First-principles data

Calculations on an Os substitutional on Ga (Os_Ga) in CuAu-I ordered In0.5Ga0.5As [P-4m2, tetragonal] (ordered phase of the alloy, minimum-energy defect configuration at each q) with r2SCAN meta-GGA (remark: not checked against measurements) yield a lowest principal elastic dipole moment at charge +1 and EF = Ev (positive sign: defect expands the lattice) of -2.1 eV, an intermediate principal value of the elastic dipole tensor (positive = expansive) for charge state +1, Fermi level at the VBM of 0.1 eV and a largest principal elastic dipole component, q = +1, Fermi level referenced to and set at the VBM (positive sign for lattice dilation) of 0.1 eV.

Calculations on an O atom (bonded to 4 Zn at 1.93 to 2.00 Å) in amorphous Ga-Zn oxide (Ga:Zn = 1:5) (defect-free, quenched sample 5) with r2SCAN with semicore states (remark: such values missed their lab check; a learned potential made the glass) yield a ¹⁷O C_Q of -1.83 MHz.

With DD-PBE0 on HSE06 geometries, we obtain for F on O's site next to Sc on Hf's site in monoclinic HfO2 [P21/c] (charge -1, spin 1/2, on the O site with 3 Hf at a mean 2.08 Å, about C1 symmetry, nucleus: Sc with 6 O at 2.05 to 2.31 Å and 1 F at 2.19 Å, part of the defect, 4.21 Å from the atom with the most spin) (remark: not checked against measurements) an e²qQ/h of ⁴⁵Sc of -19.1 MHz.

With r2SCAN+rVV10, we obtain for the etch step CH2F2(g) → CH2F (on 1 O and 1 Sn) + F (on 1 Sn) (CH2F2 breaking its C-F bond) on bare (110) surface of rutile SnO2 (1.29 nm² surface cell) (remark: sensitive to the slab's thickness) a ΔE_ZPE, adsorbed reactant to TS of -0.04 eV, a zero-point energy difference, transition state minus isolated reactants of 0.01 eV, a zero-point vibrational energy (ZPVE) correction to the pre-reaction adsorption energy of 0.05 eV and a ZPE correction to the reaction energy (separated reactants → product) of 0.03 eV.